Simulation summary

Within DFT (r2SCAN), Cs2LiPO4 in Cmc21 is found to have an E$_{f}$ of -2.45 eV/atom.

Within HSE06+D3, BiCu4AsI4 in R3m is found to have a V/N of 25.8 Å^3/atom.

Within DFT (PBEsol), Mg$_{7}$Nb$_{18}$O$_{36}$ in Pm is found to have a modulus of rigidity (G) of 74 GPa and an elastic modulus (E) of 187 GPa.

Within RPBE, the (111) surface of CrIr3 in Pm-3m is found to have an O adsorption energy (RPBE) of 0.07 eV.

tetragonal CsTa18Nb4S4 (cesium tantalum niobium sulfide) in P4/mmm was studied in DFT (r2SCAN), where its V/N equals 19.6 Å^3/atom.

Gd$_{3}$Al$_{5}$O$_{12}$ garnet was studied in r²SCAN+rVV10, where its E$_{f}$ equals -3.58 eV/atom.

The (101) surface of Ba$_{2}$CdTi$_{2}$O$_{7}$ in P$\bar{4}$2$_{1}$m was studied in DFT (r2SCAN), where its VBM depth below vacuum equals 5.31 eV.

Li$_{29}$MgZnO(CN$_{2}$)$_{15}$(NH$_{2}$) in P1 was studied in r²SCAN+rVV10, where its net magnetic moment μ equals 0.00 μB/atom.